First-principles data

When a surface Mo atom (bonded to H and 10 Mo, and to C of the adsorbate; level with the adsorbate-free surface's top heavy atom) beside intact adsorbed MgCp2 on bare Mo(110) (coverage 0.89 per nm²) is calculated with RPBE ΔSCF on r2SCAN+rVV10 geometries (remark: its lab check passed, but had no case like this; partly dissociated, with a bond stretched by over 18%), the Mo 3d5/2 BE (vs. E_F, one-point calibration to experiment) is 227.70 eV and the Mo 3d5/2 BE shift from the substrate signal is -0.19 eV.